Relaxed structures from a DFT study of interstitial As at the perfect screw dislocation in Si (Fd-3m)

They can include metastable forms and reference structures, such as a clean host or a free molecule. Learned potentials proposed many of the starting structures, and made any amorphous part.

The defect in the dipole's cell (AsSi576, charge -1), relaxed in r2SCAN:
577
Lattice="20.3435 -18.8596 1.9249 19.8426 18.8596 -1.9245 0 0 15.3992" pbc="T T T"
Si 28.888 9.807 -0.963
Si 13.284 8.967 -0.69
Si 26.656 9.058 -0.742
Si 13.279 6.611 -0.624
Si 24.413 13.011 -0.579
Si 17.762 5.875 -0.459
Si 24.436 5.916 -0.537
Si 19.98 6.683 -0.45
Si 19.973 9.039 -0.493
Si 15.505 9.772 -0.549
Si 22.195 9.844 -0.538
Si 15.506 12.129 -0.516
Si 22.191 12.202 -0.485
Si 17.724 12.934 -0.442
Si 17.788 3.521 -0.318
Si 17.704 15.289 -0.311
Si 19.914 16.106 -0.29
Si 32.503 0.341 -0.032
Si 15.731 0.361 -0.026
Si 22.271 0.415 -0.038
Si 39.06 0.388 0.004
Si 19.849 18.458 -0.047
Si 13.567 -0.455 0.051
Si 26.72 -0.375 0.057
Si 5.598 0.443 0.082
Si 24.646 -3.498 0.404
Si 13.502 -2.814 0.362
Si 5.485 2.787 0.36
Si 34.509 3.465 0.386
Si 32.273 2.666 0.511
Si 11.317 -3.706 0.644
Si 26.869 -2.695 0.57
Si 7.717 3.51 0.611
Si 11.304 -6.025 0.717
Si 28.771 0.522 0.729
Si 7.709 5.884 0.708
Si 29.997 6.648 0.83
Si 29.146 -9.037 0.929
Si 29.151 -6.674 0.859
Si 30.011 9.01 0.913
Si 9.053 -6.693 1.04
Si 9.927 9.012 0.98
Si 27.77 3.586 1.115
Si 27.76 5.931 1.132
Si 9.925 6.649 1.056
Si 31.382 -5.949 1.208
Si 12.168 9.74 1.204
Si 25.543 9.852 1.223
Si 31.388 -3.591 1.319
Si 14.41 5.841 1.347
Si 25.544 12.215 1.294
Si 6.765 -2.664 1.377
Si 12.204 2.677 1.354
Si 16.633 6.642 1.442
Si 23.321 6.704 1.397
Si 16.628 8.999 1.391
Si 23.317 9.062 1.368
Si 18.848 9.805 1.432
Si 14.39 12.903 1.404
Si 4.546 -3.486 1.497
Si 33.604 -2.814 1.548
Si 25.569 2.783 1.526
Si 14.425 3.483 1.495
Si 21.1 5.905 1.482
Si 18.842 12.16 1.475
Si 21.059 12.968 1.463
Si 10.287 -0.551 1.606
Si 18.909 2.735 1.642
Si 21.119 3.549 1.616
Si 21.033 15.322 1.604
Si 33.552 -0.47 1.881
Si 23.334 -0.382 1.936
Si 2.197 0.419 1.905
Si 12.405 0.352 1.887
Si 18.967 0.385 1.913
Si 25.504 0.426 1.873
Si 35.754 0.359 1.932
Si 16.767 -0.434 1.961
Si 6.68 -0.339 2.027
Si 19.156 -16.12 2.178
Si 21.367 -15.303 2.201
Si 21.276 -3.54 2.217
Si 16.827 -2.787 2.19
Si 21.346 -12.948 2.333
Si 19.085 -6.702 2.342
Si 14.616 -3.594 2.292
Si 23.487 -2.725 2.266
Si 35.656 2.704 2.259
Si 4.36 3.577 2.286
Si 16.872 -12.225 2.371
Si 23.565 -12.145 2.41
Si 16.87 -9.866 2.423
Si 23.565 -9.786 2.444
Si 19.092 -9.059 2.383
Si 14.626 -5.95 2.421
Si 21.304 -5.894 2.355
Si 14.646 -13.03 2.46
Si 25.791 -6.623 2.524
Si 10.154 -2.775 2.512
Si 12.404 -9.104 2.617
Si 25.786 -8.979 2.584
Si 12.412 -6.753 2.628
Si 28.039 -3.486 2.604
Si 31.13 3.485 2.555
Si 28.03 -5.857 2.719
Si 8.813 2.867 2.658
Si 31.136 5.849 2.689
Si 8.712 0.561 2.934
Si 28.889 9.822 2.89
Si 7.934 -5.869 3.032
Si 11.059 5.846 3.049
Si 32.524 -6.775 3.129
Si 28.74 0.583 3.098
Si 28.867 2.906 3.066
Si 26.657 6.709 3.106
Si 26.657 9.066 3.118
Si 7.946 -3.5 3.153
Si 30.256 -2.778 3.222
Si 11.061 3.48 3.188
Si 13.288 6.62 3.236
Si 13.287 8.976 3.172
Si 24.435 5.926 3.318
Si 15.51 9.772 3.303
Si 22.192 9.838 3.309
Si 15.509 12.127 3.336
Si 24.409 13 3.259
Si 24.443 3.569 3.442
Si 17.756 5.868 3.391
Si 19.976 6.676 3.398
Si 19.971 9.033 3.356
Si 22.188 12.195 3.362
Si 17.726 12.935 3.41
Si 34.725 -3.601 3.464
Si 3.398 -2.717 3.48
Si 15.563 2.698 3.48
Si 17.779 3.511 3.532
Si 17.707 15.291 3.544
Si 36.936 -2.789 3.56
Si 22.232 2.769 3.562
Si 19.916 16.107 3.564
Si 3.246 -0.376 3.817
Si 36.905 -0.436 3.805
Si 26.692 -0.34 3.818
Si 15.603 0.355 3.839
Si 22.264 0.419 3.834
Si 39.102 0.386 3.844
Si 19.857 18.458 3.832
Si 13.379 -0.461 3.937
Si 20.082 -0.403 3.861
Si 5.41 0.438 3.897
Si 32.517 0.365 3.876
Si 22.493 -16.091 4.1
Si 18.03 -15.343 4.136
Si 17.947 -3.571 4.13
Si 20.155 -2.754 4.111
Si 13.489 -2.806 4.212
Si 30.421 -0.579 4.185
Si 5.473 2.797 4.211
Si 34.521 3.489 4.244
Si 18.005 -12.987 4.275
Si 24.686 -12.929 4.338
Si 20.225 -12.178 4.267
Si 20.218 -9.821 4.31
Si 15.751 -6.73 4.333
Si 22.435 -6.658 4.306
Si 17.969 -5.926 4.26
Si 24.63 -3.489 4.256
Si 13.528 -12.246 4.431
Si 15.751 -9.087 4.364
Si 22.441 -9.016 4.355
Si 24.657 -5.85 4.405
Si 26.85 -2.672 4.39
Si 32.298 2.69 4.378
Si 26.91 -12.148 4.511
Si 13.532 -9.892 4.498
Si 26.91 -9.793 4.525
Si 11.258 -3.53 4.459
Si 7.658 3.686 4.497
Si 11.264 -5.906 4.553
Si 7.669 6.005 4.574
Si 29.149 -6.686 4.705
Si 30.009 6.66 4.681
Si 29.141 -9.044 4.774
Si 9.93 9.024 4.829
Si 30.015 9.02 4.759
Si 9.048 -6.673 4.898
Si 9.922 6.666 4.901
Si 31.405 -6.03 5.025
Si 27.773 5.944 5.012
Si 31.413 -3.709 5.094
Si 27.764 3.596 5.071
Si 12.166 9.759 5.067
Si 25.531 9.869 5.071
Si 25.531 12.223 5.146
Si 6.773 -2.695 5.198
Si 12.214 2.647 5.234
Si 14.41 5.828 5.202
Si 23.315 6.71 5.249
Si 16.629 8.996 5.243
Si 23.312 9.066 5.219
Si 4.552 -3.502 5.336
Si 21.097 5.906 5.332
Si 16.632 6.638 5.295
Si 18.851 9.804 5.283
Si 18.847 12.161 5.326
Si 14.391 12.905 5.253
Si 21.066 12.972 5.313
Si 33.599 -2.813 5.386
Si 25.556 2.798 5.379
Si 14.433 3.466 5.354
Si 8.691 0.532 5.456
Si 18.907 2.737 5.492
Si 21.117 3.551 5.47
Si 21.043 15.328 5.453
Si 33.667 -0.453 5.713
Si 6.571 -0.371 5.733
Si 18.972 0.386 5.747
Si 25.584 0.45 5.712
Si 16.782 -0.433 5.767
Si 23.391 -0.368 5.779
Si 2.212 0.419 5.806
Si 35.836 0.36 5.774
Si 12.3 0.322 5.883
Si 19.165 -16.123 6.024
Si 21.376 -15.311 6.048
Si 16.825 -2.784 6.032
Si 14.615 -3.594 6.138
Si 21.281 -3.529 6.07
Si 23.492 -2.711 6.123
Si 35.675 2.701 6.102
Si 4.359 3.577 6.142
Si 21.352 -12.955 6.181
Si 16.88 -12.211 6.224
Si 19.096 -9.05 6.235
Si 19.09 -6.694 6.195
Si 21.308 -5.885 6.207
Si 14.659 -13.014 6.318
Si 23.571 -12.152 6.261
Si 16.875 -9.854 6.275
Si 23.564 -9.796 6.294
Si 14.631 -5.949 6.263
Si 12.404 -9.088 6.441
Si 25.791 -9.014 6.428
Si 12.407 -6.731 6.431
Si 25.783 -6.652 6.367
Si 28 -3.507 6.426
Si 8.821 2.755 6.365
Si 31.124 3.485 6.413
Si 10.164 -2.884 6.506
Si 31.134 5.854 6.543
Si 28.01 -5.872 6.558
Si 30.394 -0.606 6.644
Si 28.888 9.819 6.739
Si 10.266 -0.578 6.785
Si 7.917 -5.864 6.889
Si 30.254 -2.907 6.937
Si 11.042 5.846 6.892
Si 32.517 -6.753 6.999
Si 7.916 -3.499 7.032
Si 28.883 2.822 6.967
Si 11.029 3.478 7.01
Si 26.639 6.752 6.951
Si 13.284 8.967 7.02
Si 26.648 9.093 6.962
Si 13.279 6.611 7.082
Si 24.413 13.012 7.119
Si 17.764 5.875 7.244
Si 24.431 5.937 7.168
Si 19.975 9.039 7.209
Si 15.506 9.771 7.152
Si 22.196 9.845 7.162
Si 15.506 12.128 7.185
Si 22.191 12.203 7.215
Si 34.721 -3.601 7.302
Si 3.417 -2.717 7.324
Si 15.582 2.703 7.34
Si 24.451 3.584 7.307
Si 19.982 6.683 7.251
Si 17.724 12.933 7.259
Si 36.93 -2.787 7.41
Si 22.241 2.771 7.412
Si 17.791 3.521 7.387
Si 17.703 15.288 7.39
Si 19.913 16.106 7.411
Si 32.401 0.313 7.593
Si 3.375 -0.374 7.684
Si 20.083 -0.396 7.711
Si 26.605 -0.362 7.712
Si 36.905 -0.436 7.672
Si 15.735 0.362 7.68
Si 22.289 0.42 7.683
Si 39.085 0.389 7.702
Si 28.718 0.585 7.716
Si 19.849 18.458 7.662
Si 13.57 -0.453 7.754
Si 5.599 0.443 7.784
Si 22.492 -16.088 7.961
Si 18.041 -15.338 7.982
Si 17.945 -3.561 7.98
Si 20.156 -2.748 7.962
Si 18.012 -12.984 8.122
Si 20.23 -12.177 8.114
Si 17.967 -5.917 8.111
Si 24.636 -3.495 8.105
Si 13.504 -2.812 8.063
Si 5.485 2.788 8.061
Si 34.518 3.467 8.079
Si 24.689 -12.927 8.198
Si 20.222 -9.821 8.158
Si 15.751 -9.08 8.215
Si 22.443 -9.015 8.203
Si 15.747 -6.723 8.186
Si 22.436 -6.658 8.155
Si 24.657 -5.855 8.249
Si 26.852 -2.684 8.247
Si 32.295 2.644 8.2
Si 13.523 -12.228 8.281
Si 13.523 -9.864 8.345
Si 11.319 -3.701 8.345
Si 7.717 3.511 8.311
Si 26.904 -12.127 8.409
Si 26.908 -9.777 8.403
Si 11.306 -6.02 8.418
Si 7.71 5.887 8.408
Si 30.016 6.672 8.538
Si 29.144 -9.034 8.625
Si 29.145 -6.672 8.55
Si 30.021 9.03 8.613
Si 9.054 -6.683 8.741
Si 9.925 9.019 8.678
Si 27.761 6.012 8.847
Si 9.925 6.655 8.755
Si 31.378 -5.943 8.872
Si 31.378 -3.589 8.942
Si 27.757 3.694 8.899
Si 12.16 9.765 8.903
Si 25.539 9.866 8.933
Si 25.542 12.225 8.998
Si 6.765 -2.664 9.078
Si 12.204 2.678 9.055
Si 14.41 5.843 9.05
Si 16.633 6.645 9.143
Si 23.319 6.713 9.105
Si 16.627 9.001 9.093
Si 23.316 9.07 9.072
Si 18.848 9.806 9.133
Si 14.383 12.911 9.099
Si 4.546 -3.486 9.198
Si 33.594 -2.814 9.222
Si 25.578 2.796 9.228
Si 14.425 3.485 9.197
Si 21.102 5.906 9.185
Si 18.841 12.161 9.177
Si 21.058 12.968 9.164
Si 10.286 -0.55 9.306
Si 18.917 2.737 9.346
Si 21.129 3.55 9.324
Si 21.03 15.322 9.305
Si 33.545 -0.467 9.5
Si 2.196 0.418 9.611
Si 12.404 0.354 9.587
Si 18.984 0.387 9.623
Si 35.749 0.355 9.593
Si 25.591 0.453 9.647
Si 16.779 -0.431 9.665
Si 23.397 -0.356 9.653
Si 6.679 -0.339 9.73
Si 19.164 -16.119 9.876
Si 21.372 -15.301 9.901
Si 21.289 -3.525 9.918
Si 16.833 -2.784 9.893
Si 35.663 2.699 9.949
Si 21.348 -12.946 10.033
Si 19.094 -6.694 10.043
Si 14.621 -3.589 9.994
Si 23.5 -2.702 9.971
Si 4.36 3.579 9.987
Si 16.879 -12.219 10.071
Si 23.566 -12.143 10.11
Si 16.875 -9.86 10.123
Si 23.566 -9.784 10.144
Si 19.097 -9.052 10.083
Si 14.632 -5.943 10.122
Si 21.313 -5.882 10.057
Si 28.867 0.59 10.082
Si 14.655 -13.027 10.158
Si 25.789 -6.62 10.22
Si 10.155 -2.773 10.214
Si 31.157 3.483 10.232
Si 12.413 -9.09 10.319
Si 25.785 -8.976 10.283
Si 12.417 -6.742 10.329
Si 28.023 -3.481 10.286
Si 28.023 -5.85 10.408
Si 8.812 2.869 10.358
Si 31.151 5.846 10.389
Si 8.712 0.562 10.634
Si 28.892 9.824 10.596
Si 7.935 -5.866 10.735
Si 28.924 2.835 10.713
Si 11.058 5.85 10.748
Si 32.507 -6.742 10.823
Si 30.254 -2.806 10.832
Si 26.655 6.729 10.829
Si 26.657 9.081 10.828
Si 7.947 -3.498 10.855
Si 11.06 3.484 10.887
Si 13.284 6.632 10.934
Si 13.28 8.993 10.87
Si 24.438 5.932 11.022
Si 15.505 9.78 11.002
Si 22.191 9.84 11.012
Si 15.5 12.137 11.035
Si 24.408 13.002 10.965
Si 34.711 -3.594 11.149
Si 17.756 5.869 11.091
Si 19.975 6.677 11.099
Si 19.97 9.034 11.057
Si 22.187 12.197 11.063
Si 17.72 12.94 11.109
Si 3.397 -2.717 11.182
Si 15.564 2.697 11.179
Si 17.78 3.513 11.231
Si 24.465 3.579 11.154
Si 17.695 15.296 11.241
Si 36.922 -2.786 11.255
Si 30.433 -0.515 11.296
Si 22.253 2.771 11.267
Si 19.907 16.109 11.264
Si 3.244 -0.377 11.522
Si 36.868 -0.434 11.497
Si 15.603 0.355 11.538
Si 32.532 0.372 11.5
Si 39.076 0.384 11.545
Si 19.838 18.459 11.532
Si 13.379 -0.46 11.636
Si 20.116 -0.398 11.569
Si 27.005 -0.285 11.569
Si 5.408 0.439 11.6
Si 22.308 0.421 11.551
Si 22.493 -16.091 11.802
Si 18.034 -15.343 11.832
Si 17.957 -3.567 11.832
Si 20.168 -2.75 11.814
Si 24.67 -3.455 11.948
Si 13.49 -2.805 11.912
Si 5.472 2.798 11.911
Si 34.522 3.484 11.932
Si 18.008 -12.986 11.974
Si 24.687 -12.926 12.038
Si 20.227 -12.174 11.967
Si 20.224 -9.815 12.01
Si 15.757 -6.726 12.034
Si 22.45 -6.644 12.006
Si 17.975 -5.922 11.961
Si 13.537 -12.242 12.127
Si 15.756 -9.083 12.064
Si 22.447 -9.005 12.054
Si 24.674 -5.824 12.104
Si 26.899 -2.627 12.096
Si 32.304 2.68 12.062
Si 26.911 -12.143 12.211
Si 13.539 -9.89 12.196
Si 26.912 -9.786 12.224
Si 11.259 -3.528 12.16
Si 7.657 3.688 12.197
Si 11.266 -5.903 12.254
Si 7.67 6.008 12.273
Si 29.146 -6.67 12.4
Si 30.012 6.638 12.383
Si 29.142 -9.032 12.471
Si 9.929 9.031 12.527
Si 30.018 9.002 12.459
Si 9.051 -6.672 12.6
Si 9.922 6.672 12.599
Si 31.39 -5.975 12.723
Si 27.787 5.884 12.693
Si 31.396 -3.635 12.769
Si 27.821 3.515 12.769
Si 12.16 9.782 12.764
Si 25.532 9.867 12.781
Si 6.773 -2.695 12.899
Si 12.212 2.648 12.931
Si 14.409 5.83 12.897
Si 16.627 8.999 12.941
Si 23.312 9.064 12.921
Si 25.531 12.222 12.851
Si 4.551 -3.501 13.038
Si 14.432 3.467 13.05
Si 21.097 5.906 13.032
Si 16.63 6.64 12.993
Si 23.315 6.707 12.952
Si 18.849 9.806 12.981
Si 18.844 12.163 13.023
Si 14.385 12.916 12.956
Si 21.064 12.973 13.012
Si 33.594 -2.811 13.081
Si 29.137 0.281 13.069
Si 25.593 2.778 13.076
Si 8.691 0.533 13.155
Si 18.908 2.736 13.188
Si 21.119 3.551 13.165
Si 21.04 15.329 13.15
Si 33.6 -0.46 13.391
Si 6.572 -0.371 13.433
Si 18.972 0.384 13.438
Si 25.69 0.432 13.4
Si 16.782 -0.436 13.462
Si 23.458 -0.355 13.499
Si 2.2 0.418 13.506
Si 35.783 0.356 13.474
Si 12.297 0.322 13.58
Si 19.16 -16.124 13.724
Si 21.373 -15.312 13.748
Si 16.826 -2.786 13.731
Si 14.615 -3.597 13.838
Si 21.3 -3.524 13.771
Si 23.515 -2.702 13.818
Si 35.661 2.7 13.8
Si 4.357 3.577 13.842
Si 21.352 -12.955 13.881
Si 16.879 -12.213 13.923
Si 19.098 -9.048 13.935
Si 19.095 -6.692 13.895
Si 21.315 -5.88 13.907
Si 14.658 -13.019 14.017
Si 23.571 -12.149 13.96
Si 16.877 -9.855 13.975
Si 23.567 -9.792 13.993
Si 14.63 -5.952 13.962
Si 12.403 -9.096 14.14
Si 25.795 -9.007 14.127
Si 12.407 -6.737 14.131
Si 25.791 -6.642 14.067
Si 28 -3.494 14.128
Si 8.821 2.756 14.064
Si 31.108 3.422 14.082
Si 10.163 -2.884 14.205
Si 31.115 5.804 14.249
Si 28.021 -5.864 14.265
Si 10.265 -0.579 14.484
Si 7.918 -5.866 14.591
Si 28.955 2.493 14.575
Si 11.041 5.847 14.589
Si 26.654 6.706 14.637
Si 32.505 -6.721 14.698
Si 7.916 -3.5 14.732
Si 30.26 -2.978 14.697
Si 11.029 3.478 14.708
As 30.369 -0.646 14.926
Si 34.711 -3.59 15.006
Si 3.414 -2.716 15.024
Si 15.579 2.702 15.035
Si 24.452 3.559 14.992
Si 36.922 -2.784 15.113
Si 22.236 2.766 15.107
Si 3.374 -0.373 15.38
Si 20.07 -0.403 15.402
Si 36.869 -0.433 15.374
Si 22.488 -16.088 15.661
Si 18.032 -15.342 15.683
Si 17.943 -3.567 15.677
Si 20.155 -2.754 15.657
Si 18.007 -12.987 15.822
Si 20.227 -12.179 15.814
Si 17.962 -5.924 15.809
Si 24.689 -12.927 15.897
Si 20.222 -9.823 15.858
Si 15.743 -9.091 15.915
Si 22.443 -9.016 15.902
Si 15.742 -6.732 15.885
Si 22.439 -6.659 15.855
Si 13.505 -12.254 15.979
Si 13.514 -9.884 16.044
Si 24.662 -5.857 15.951
Si 26.904 -12.127 16.108
Si 26.909 -9.776 16.102
